Calculated properties

Q: What does r2SCAN ΔSCF on r2SCAN+rVV10 geometries give for a C atom (bonded to 2 H, C and Al; one of 3 alike) of intact adsorbed AlEt3 on α-SiO2(0001) (quartz) with 9.7 geminal Si–OH groups per nm² (coverage 0.70 per nm²) (remark: its lab check passed, but had no case like this)?
A: The C 1s XPS peak position on a binding-energy scale zeroed at the adsorbate-free surface's vacuum level and calibrated with one measured line is 288.37 eV.